DFT results

Within DFT (r2SCAN), C36 Laves phase MgNi2 is found to have a N_3d(E_F) of Ni in states/(eV·Ni atom) of 0.89.

Within r2SCAN+rVV10, Gd2GeI2 (P-3m1) is found to have an AFM–PM transition temperature T_N of 19 K, a mean-field critical temperature of 40 K, a Weiss temperature θ_W of -72 K, a width of the magnon spectrum of 3.9 meV and a maximum spin wave speed c_max of 2.1 km s⁻¹.

Within DFT (r2SCAN), Ba2TaN3 (C2/c) is found to have an elastic constant C11 of 124 GPa, an elastic constant C12 of 36.8 GPa, an elastic constant C13 of 32.5 GPa, an elastic constant C22 of 122 GPa, an elastic constant C23 of 48.0 GPa and an elastic constant C33 of 126 GPa.

Within DFT (r2SCAN), CaNiRhSi2 (I-4m2) is found to have a reflectivity (450 nm) of 42 %, a reflectivity (550 nm) of 45 %, a reflectivity (633 nm) of 53 % and a reflectivity (650 nm) of 54 %.